With OFR2, we obtain for cubic La2Au (Fm-3m) a formation energy of -0.4 eV atom⁻¹.

With CHGNet 0.3.0 (machine-learned potential), we obtain for trigonal Mo4W5 (P-3m1) (shear strain of +3% between the [1-100] and [0001] directions) a lowest optical phonon frequency at Γ (imaginary shown as negative) of 63.44 cm-1.